Calculated properties

gas-phase ligand exchange IrCp(CO)2 + Al(CH3)3 → Ir(CH3)(CO)2 + Al(CH3)2Cp
functional: transition-state theory with Eckart tunneling on r²SCAN-D4//ωB97X-D3(BJ)
remark: not checked against measurements; one step's saddle wasn't found in DFT
decadic logarithm of the reaction rate constant in cm³ per molecule per second at 100 °C in the high-pressure limit: -29.8
decadic logarithm of the reaction rate constant in cm³ per molecule per second at 200 °C in the high-pressure limit: -25.9
decadic logarithm of the reaction rate constant in cm³ per molecule per second at 300 °C in the high-pressure limit: -23.9
decadic logarithm of the reaction rate constant in cm³ per molecule per second at 400 °C in the high-pressure limit: -22.6

amorphous TiO2 surface bearing 4.1 OH groups per nm², reaction Ru(tmm)(CO)3 → Ru(tmm)(CO)2* + CO (Ru(tmm)(CO)3 = tricarbonyl(trimethylenemethane)ruthenium) at a full inhibitor layer of trimethoxy(propyl)silane (bound by Si(nPr)(OMe)3 + H* → SiC5H13O2* + CH4O; 2.0 per nm²), 1.46 nm² periodic slab, gas held at 10 Pa
functional: transition-state theory on r²SCAN+rVV10
remark: not checked against measurements; one patch of a glass that a learned potential made; with estimated vibrations
log10 of the attempt frequency for reaction from the adsorbed state in s⁻¹ at 250 °C: 12.7
base-10 logarithm of the unimolecular rate constant from the adsorbed state in s⁻¹ at 250 °C: -5.7

third intermediate in the aqueous cleavage of the Si-N bond of Si(OH)3-NHSiH3 (a cluster model of silicon nitride) by F⁻, 3 further explicit waters, etchant at 1 mol/L, associative path; at this point: adduct
functional: B3LYP-D4/C-PCM
r(Si–N_leaving): 2.085 Å
silicon–fluorine distance in the new bond: 1.727 Å
∠(new ligand–central atom–leaving group): 171 degrees

the gas-phase ligand exchange IrF6 + SiH2I2 → IrF5I + SiH2FI
functional: transition-state theory with Eckart tunneling on r²SCAN-D4//ωB97X-D3(BJ)
remark: not checked against measurements; in ωB97M-V at 300 °C it's limited by collisions, so only an upper bound; one step's saddle wasn't found in DFT; overstated, as the saddle lies below the reactants; strong spin-orbit coupling is left out
decadic logarithm of the reaction rate constant in cm³ per molecule per second at 100 °C in the high-pressure limit: -14.4
decadic logarithm of the reaction rate constant in cm³ per molecule per second at 200 °C in the high-pressure limit: -14.2
decadic logarithm of the reaction rate constant in cm³ per molecule per second at 300 °C in the high-pressure limit: -14.1
decadic logarithm of the reaction rate constant in cm³ per molecule per second at 400 °C in the high-pressure limit: -14.0